DFT results

Within DFT-PBEsol, Fe4PtNi (Cmmm, No. 65) ((001)-plane biaxial strain: -1.6%) is found to have a longest distance from Ni to its first shell of neighbours of 2.606 Å and a strain normal to the (001) plane of 2.570 %.
Within DFT (r2SCAN), La4NiO8 (Cmmm) (+0.5% uniaxial strain along [001]) is found to have a longest distance from Ni to its first shell of neighbours of 2.000 Å and a mean transverse strain of -0.155 %.
NiTa2Se6 (C2/m, No. 12) (at a pressure of 1 GPa) was studied in r2SCAN+rVV10, where its longest distance from Ni to its first shell of neighbours equals 2.324 Å and its change in volume equals -2.687 %.
Rh2Ni3 (Immm, No. 71) was studied in DFT-PBEsol, where its longest distance from Ni to its first shell of neighbours equals 2.601 Å.
Within DFT (r2SCAN), Fe5CoNi (Cm, No. 8) ((100)-plane biaxial strain: -1.5%) is found to have a longest distance from Ni to its first shell of neighbours of 2.931 Å and a strain normal to the (100) plane of 1.548 %.
Within DFT-PBEsol, Co2Pt2Ni (Imm2) is found to have a longest distance from Ni to its first shell of neighbours of 2.942 Å.
Pt7Ni5 (Pmm2, No. 25) was studied in DFT-PBEsol, where its longest distance from Ni to its first shell of neighbours equals 2.809 Å.
Ca4Ni4Al (C2/m, No. 12) ((010)-plane biaxial strain: +1.5%) was studied in DFT (r2SCAN), where its longest distance from Ni to its first shell of neighbours equals 2.657 Å and its strain normal to the (010) plane equals -0.933 %.